First-principles data

We ran r2SCAN on tetragonal Ti4NbIn3 (I4/mmm) and found that its electrons per atom (filled shells, In 5p) is 2.5 and its band centre from the Fermi level (filled shells, In 5p) is -2.76 eV.
We ran r2SCAN on Ca6RhGa2 (P-62m) and found that its volume is 28.1 Å³ per atom.
We ran r²SCAN+U+rVV10 on monoclinic YbCo(OH)2Cl2 (Pm) and found that its magnetisation is 0.30 T and its spin polarisation at Fermi level is -100 %.
We ran r²SCAN+rVV10 on monoclinic HI2 (C2/m) and found that its interband ε2 (0.5 eV) is 54, its interband ε2 (0.75 eV) is 7.8, its interband ε2 (1 eV) is 2.4, its interband ε2 (1.25 eV) is 1.2, its interband ε2 (1.5 eV) is 1.0 and its interband ε2 (2 eV) is 0.82.